r²SCAN predicts that intermetallic V4MoRu (P4/mmm) has a CIELAB lightness of 82, a CIE a* of 0.00, a colour coordinate b* of 0.00 and a CIELAB chroma of 0.00.
r²SCAN gives intermetallic La3FeSn (Pm-3m) a CIELAB lightness of 77, a CIE a* of 0.00, a colour coordinate b* of 1 and a CIELAB chroma of 1.
r²SCAN gives titanium gallium arsenide (Ti10Ga3As3) (P-62m) a CIELAB lightness of 79, a CIE a* of -3, a colour coordinate b* of 10 and a CIELAB chroma of 11.
r²SCAN predicts that Pu2C3 (I-43d) has a CIELAB lightness of 72, a CIE a* of 3, a colour coordinate b* of 6 and a CIELAB chroma of 7.
r²SCAN+rVV10 predicts that TeSeBr (Cmcm) has a CIELAB lightness of 78, a CIE a* of 0.00, a colour coordinate b* of 2 and a CIELAB chroma of 2.
r²SCAN gives titanium rhodium carbide (Ti3RhC2) (P63/mmc) a CIELAB lightness of 77, a CIE a* of 5, a colour coordinate b* of 4 and a CIELAB chroma of 6.
r²SCAN gives Ni5B3 (I4/mcm) a CIELAB lightness of 81, a CIE a* of 3, a colour coordinate b* of 5 and a CIELAB chroma of 6.
r²SCAN gives Ag7S2F2 (C2/m) a CIELAB lightness of 59, a CIE a* of -5, a colour coordinate b* of -3 and a CIELAB chroma of 6.
r²SCAN gives intermetallic Mg3Cu4Ga2 (C2/m) a CIELAB lightness of 88, a CIE a* of 1, a colour coordinate b* of 14 and a CIELAB chroma of 14.
r²SCAN predicts that intermetallic Mg2MoRu (P4mm) has a CIELAB lightness of 80, a CIE a* of -2, a colour coordinate b* of -2 and a CIELAB chroma of 3.
r²SCAN predicts that intermetallic Ba2MgPt2In3 (Cm) has a CIELAB lightness of 75, a CIE a* of 2, a colour coordinate b* of -1 and a CIELAB chroma of 2.
r²SCAN gives V2AlC (R-3m) a CIELAB lightness of 75, a CIE a* of -1, a colour coordinate b* of -1 and a CIELAB chroma of 2.
r²SCAN gives Mg5Au2Ge (Pbam) a CIELAB lightness of 86, a CIE a* of 1, a colour coordinate b* of 0.00 and a CIELAB chroma of 1.
r²SCAN gives intermetallic MgAuZnGa (R3m) a CIELAB lightness of 82, a CIE a* of 1, a colour coordinate b* of 4 and a CIELAB chroma of 4.
r²SCAN gives Y2InSn (P4/mmm) a CIELAB lightness of 76, a CIE a* of 0.00, a colour coordinate b* of -3 and a CIELAB chroma of 3.
r²SCAN+rVV10 gives samarium ytterbium selenide (SmYbSe3) (Cmcm) a CIELAB lightness of 55, a CIE a* of -1, a colour coordinate b* of -1 and a CIELAB chroma of 1.
r²SCAN predicts that Y2Pd3Al (P63/mmc) has a CIELAB lightness of 81, a CIE a* of 1, a colour coordinate b* of 3 and a CIELAB chroma of 3.
r²SCAN gives intermetallic Ni3Zn2Al (P4/mmm) a CIELAB lightness of 78, a CIE a* of 1, a colour coordinate b* of 15 and a CIELAB chroma of 15.
r²SCAN predicts that W4Mo3 (C2/m) has a CIELAB lightness of 80, a CIE a* of 0.00, a colour coordinate b* of 2 and a CIELAB chroma of 2.
r²SCAN predicts that intermetallic Pt6Cu5Au (Immm) has a CIELAB lightness of 83, a CIE a* of 2, a colour coordinate b* of 6 and a CIELAB chroma of 7.
r²SCAN predicts that intermetallic CaPdAu6 (P4/mmm) has a CIELAB lightness of 79, a CIE a* of 4, a colour coordinate b* of 4 and a CIELAB chroma of 6.
r²SCAN gives IrPtZnAl (P4mm) a CIELAB lightness of 77, a CIE a* of 2, a colour coordinate b* of 6 and a CIELAB chroma of 6.
r²SCAN gives iron silicide (Fe5Si3) (Im-3m) a CIELAB lightness of 79, a CIE a* of 3, a colour coordinate b* of 2 and a CIELAB chroma of 3.
r²SCAN gives Ca3ZnAl3Si2 (P-62m) a CIELAB lightness of 81, a CIE a* of 0.00, a colour coordinate b* of 1 and a CIELAB chroma of 1.